Computed values

Compound  Space group  Functional  Remark  Result
Mg2AgAu4Sn  R-3m  r2SCAN meta-GGA  -  states at Fermi level with spin-orbit coupling 0.27 per eV per atom
Ru3Ga2Ge  Cmmm  r2SCAN meta-GGA  -  absorption of a small sphere in water (400 to 700 nm) 14 μm²/μm³; absorption of a small sphere in water (700 to 1350 nm) 12 μm²/μm³
Mn6O7F5  C2  r²SCAN+U  -  formation energy -2.3 eV/atom
CsNdF4  P4/mmm  HSE06 hybrid DFT  4f levels left out  computed least direct gap 7.94 eV
Cs2SiH5F  I4mm  r²SCAN shifted to the HSE06 gap  -  onset of direct absorption at 1 per μm 4.98 eV; computed onset above band gap 0.98 eV; onset of direct absorption at 10 per μm 5.19 eV; direct absorption at 589 nm 0.00 per μm; efficiency of an ideal solar cell 0.5 μm thick by direct absorption 0.0 %
K2PdH4  I4/mmm  r2SCAN meta-GGA  -  energy above hull 0.0 meV/atom; cohesive energy 2.52 eV/atom; density 2.42 g/cm³
Rb2PaU2S6  C2/m  r²SCAN+rVV10  -  formation energy -1.8 eV/atom
LiBaMg2AlSi3O10F2  P1  r2SCAN meta-GGA  -  electron density of states mass 0.55 m_e; effective density of conduction states at 300 K 1e+19 per cm³; distance to the next conduction band 1.05 eV; hole mass 20 m_e; hole density of states mass 17 m_e; effective density of valence states at 300 K 1.8e+21 per cm³